Simulation summary

1. ZnGe3O4 (Pmm2, no. 25): HSE (remark: doubtful: it includes the strain energy of another functional's geometry) formation energy -1.02 eV atom⁻¹